Computed values

compound & symmetry & functional & shear modulus [GPa] & Young's modulus [GPa] \\
\hline
Pd4ZnSi & Pmc21 & r²SCAN & 46 & 126 \\